Computed values

Calculations on FeWSn2 (P21) (+0.8% equibiaxial strain in (010)) with PET-OMat-S (machine-learned potential) yield a ΔE vs. the undeformed cell of 1.235 meV per atom and a half-trace of the in-plane stress tensor (compression negative) of 1.376 GPa.

With revPBE, we obtain for HfZrO4 (P-4m2) (+2.4% uniaxial strain along [001]) a ΔE vs. the undeformed cell of 4.316 meV per atom and a tension-positive uniaxial stress of 4.759 GPa.

With PET-OMAD-S (machine-learned potential), we obtain for Cd6Se5Te (R3) (uniaxial [0001] strain of +1%) a ΔE vs. the undeformed cell of 0.503 meV per atom and a tension-positive uniaxial stress of 0.569 GPa.

Calculations on Sc3Co2Ge3 (Cmcm) (+1% equibiaxial strain in (001)) with MACE-MPA-0 (machine-learned potential) yield a ΔE vs. the undeformed cell of 1.825 meV per atom and a half-trace of the in-plane stress tensor (compression negative) of 1.757 GPa.

Calculations on ordered MoS1.5Se0.5 (P3m1) (uniaxial [1-100] strain of +1.5%) with PBE+D3(BJ) yield a ΔE vs. the undeformed cell of 2.509 meV per atom and a tension-positive uniaxial stress of 2.969 GPa.

With Tersoff (force field), we obtain for 2H-SiC (P63mc) (+1% biaxial strain in the (0001) plane, other dimensions held) a ΔE vs. the undeformed cell of 3.808 meV per atom and a half-trace of the in-plane stress tensor (compression negative) of 5.919 GPa.

Calculations on In3Ga2AlN6 (Cm) (shear strain of +2.4% between the [001] and [010] directions) with GFN1-xTB (tight binding) yield a ΔE vs. the undeformed cell of 0.940 meV per atom and a shear stress τ of 0.847 GPa.

With PBE, we obtain for Zn4S3O (P3m1) (+2% biaxial strain in the (0001) plane, other dimensions held) (remark: doubtful: it includes the strain energy of another functional's geometry) a ΔE vs. the undeformed cell of -9.390 meV per atom.

With PET-MAD-S 1.6 (machine-learned potential), we obtain for NbCr2Si6 (C222) (-2% equibiaxial strain in (001)) a ΔE vs. the undeformed cell of 12.07 meV per atom and a half-trace of the in-plane stress tensor (compression negative) of -7.954 GPa.

Calculations on a free-standing 2D crystal of TaWS4 (both in-plane lattice constants changed by +2.4%) with PET-OMat-S (machine-learned potential) yield a ΔE vs. the undeformed cell of 17.38 meV per atom and a mean normal membrane stress (tension positive) of 3.531 N/m.

Calculations on MgPb (P4/mmm) (+1.2% biaxial strain in the (001) plane) with PBE+D3(BJ) (remark: doubtful) yield a ΔE vs. the undeformed cell of 2.099 meV per atom.

With MACE-MPA-0 (machine-learned potential), we obtain for InGa2AlO6 (Cm) (+2% uniaxial deformation along [001], cell otherwise fixed) a ΔE vs. the undeformed cell of 4.002 meV per atom and a tension-positive uniaxial stress of 5.526 GPa.